A Cl atom (bonded to 2 Ga of the surface) of the adsorbed product of the step HfCl4 → HfCl3* + Cl* on bare (010) β-Ga2O3 (surface concentration Γ = 0.73 nm⁻²) was studied in r2SCAN+rVV10 (remark: the surface is metastable, as it has a lower form; the product may have lower forms), where its d_min(Cl_ads–Ga_surf) equals 2.31 Å, its longest Cl–Ga(surf) bond length equals 2.38 Å and its height z (z = 0 at the top heavy atom of the adsorbate-free surface) equals 1.5 Å.